{"compound": "MnPdP", "space_group": "P4/nmm", "method": "PBEsol+SOC", "DOS within ~0.2 eV of E_F [states/eV per atom]": 0.412, "highest spin magnetic moment among all atomic sites [μB]": 1.877, "magnitude of the largest atomic orbital magnetic moment [μB]": 0.021}
{"compound": "rhombohedral Zn4HgCd3Te8", "space_group": "R3m", "system": "vanadium substituting for Zn (site 2 of 4), 1 of 12 replaced", "method": "BEEF-vdW", "remark": "doubtful: the moment doesn't fit the electron count, so bands are partly filled on this k-mesh", "total spin magnetic moment of the cell [μB]": 2.876, "highest spin magnetic moment among all atomic sites [μB]": 2.492}
{"compound": "trigonal Mo2W2STe7", "space_group": "P3m1", "system": "Sn substituting for W (Sn_{W}) (next to 6 Te), 1 of 6 replaced", "method": "optPBE-vdW", "remark": "doubtful: the moment doesn't fit the electron count, so bands are partly filled on this k-mesh", "total spin magnetic moment of the cell [μB]": 0.916, "highest spin magnetic moment among all atomic sites [μB]": 0.256}
{"compound": "orthorhombic AlIn3P2As2", "space_group": "Cmm2", "method": "GW (G₀W₀@PBE)", "calculated band gap E_g [eV]": 1.17}
{"compound": "Sr3In2P4", "space_group": "Pnnm", "system": "(001) surface, 4.3 Å film", "method": "TASK", "electron affinity (EA) [eV]": 1.72}
{"compound": "rhombohedral AgNa2SbCl6", "space_group": "R3", "system": "neutral Na vacancy (V_{Na}) (site 1 of 2), relative to the pure elements, supercell of 40 atoms", "method": "r2SCAN", "E_f [eV]": 3.81}
{"compound": "In2AlAs3", "space_group": "P-3m1", "system": "(10-10) surface, 13.6 Å film", "method": "r2SCAN", "DOS within ~0.2 eV of E_F [states/eV per atom]": 0.262}
{"compound": "orthorhombic ThCaBr6", "space_group": "Pmma", "system": "two-dimensional crystal, layer number N = 1", "method": "r²SCAN+D3(BJ)", "remark": "doubtful: a label or description may not fit the structure that was computed", "cleavage energy E_cl [J m⁻²]": 0.23}
{"compound": "Rh4CuAl5", "space_group": "P4/mmm", "method": "optB88-vdW", "DOS within ~0.2 eV of E_F [states/eV per atom]": 0.241}
{"compound": "CoPtNi2Al4", "space_group": "P4mm", "system": "Mn substituting for Co, 1 in 4", "method": "MS-B86bl", "DOS within ~0.4 eV of E_F [states/eV per atom]": 0.410, "spin polarisation in the vicinity of the Fermi level [%]": 5.76}
{"compound": "monoclinic Ni2LaGeN", "space_group": "C2/c", "system": "neutral N vacancy (V_{N}), relative to the pure elements, supercell of 30 atoms", "method": "PBEsol", "E_f [eV]": 1.48}
{"compound": "Ta2RuN3", "space_group": "P-62m", "method": "HSE12", "calculated band gap E_g [eV]": 0.00}